Simulation summary

According to r2SCAN+rVV10 with HSE06 band edges, the BaAl$_2$O$_4$ (0001) (P6$_3$22)/WSe$_2$ (0001) (P6$_3$/mmc) heterointerface has an E$_v$(BaAl$_2$O$_4$) - E$_v$(WSe$_2$) of -1.45 eV and an E$_c$(BaAl$_2$O$_4$) - E$_c$(WSe$_2$) of 2.77 eV.
At the r2SCAN+rVV10 with HSE06 band edges level, the K$_2$S (110) (Fm$\bar{3}$m)/GeAsSe (001) (Pnna) heterointerface shows an E$_v$(K$_2$S) - E$_v$(GeAsSe) of 0.557 eV and an E$_c$(K$_2$S) - E$_c$(GeAsSe) of 1.64 eV.
At the r2SCAN+rVV10 level, the Pt (111)/single-layer ZrSe$_3$ junction (remark: the sheet didn't stay whole) shows a work of adhesion W$_{adh}$ for rigid separation of 1.78 J/m^2, a vertical separation d$_z$ at the interface of 2.42 Å, a work function Φ of the contact of 5.80 eV and a change in vacuum level upon adsorption of the 2D material of -0.826 eV.
At the r2SCAN+rVV10 level, a film of ZrC (100) (Fm$\bar{3}$m) on NiSi (001) (Pnma) shows an interface separation energy of 3.06 J/m^2, a shortest interatomic distance across the interface of 1.81 Å and a contact potential difference (CPD) of -0.455 eV.